Calculations on initially bare tetragonal SrTiO3(001), SrO-ended, after replacing 14.9 O per nm² by S (1.21 nm² cell) with r²SCAN+rVV10 (remark: a rebuilt layer, which a real surface needn't reach; the slab may be too thin) yield a number of severed backbonds in the slab cell of 18. Calculations on GaN(0001) at θ(F) = 0.75 ML with respect to top-layer Ga, with 5.7 × 10¹⁴ HF cm⁻² adsorbed (1.05 nm² cell) with r²SCAN+rVV10 (remark: a rebuilt layer, which a real surface needn't reach; the polar slab has an unscreened field) yield a number of severed backbonds in the slab cell of 7.